Simulation summary

[B2GP-PLYP-D3(BJ)//ωB97X-D3(BJ)] the gas-phase dissociation MnCp(CO)2(NCMe) → MnCp(CO)2 + MeCN, NCMe: acetonitrile (remark: not checked against measurements; the double hybrid and the other functionals disagree; a ground state's spin is unsure; spin-contaminated): dissociation energy at 0 K = 2.06 eV
[rev-vdW-DF2] the reaction AlH3Br* + ZrBr3* → ZrHBr3* + AlH2Br* on Al-terminated D023-ZrAl3(110) (remark: this method missed its lab check): reaction barrier referenced to the separately adsorbed reactants = 0.15 eV